{"compound": "WMnLaCaO₆", "space_group": "Pc", "method": "r²SCAN+U", "volume [Å³/atom]": 12.7}